Simulation summary

formula  space group  theory  average distance from the Si site to its 6 nearest neighbors [angstrom]
monoclinic MgZnSiSe4  C2/m, monoclinic  PBE  2.595